Co monomer on Cu(100) with a quarter of the first-layer atoms replaced by In
functional: transition-state theory on RPBE with r2SCAN+rVV10's prefactor
remark: not checked against measurements; the adatom is metastable, as it's lower once it enters or rearranges the surface; the added element's arrangement is assumed
rate per path of hopping in the easiest direction (25 °C): 7600 s⁻¹
rate per path of hopping in the easiest direction (100 °C): 450000 s⁻¹
rate per path of hopping in the easiest direction (250 °C): 4.7e+07 s⁻¹
rate per path of hopping in the easiest direction (400 °C): 6.2e+08 s⁻¹